Computed values

MoCu (Pmma) | DFT-PBEsol | average DOS within approximately ±0.2 eV of the Fermi level: 0.738 states/eV per atom | average v_F: 3.785 10⁵ m/s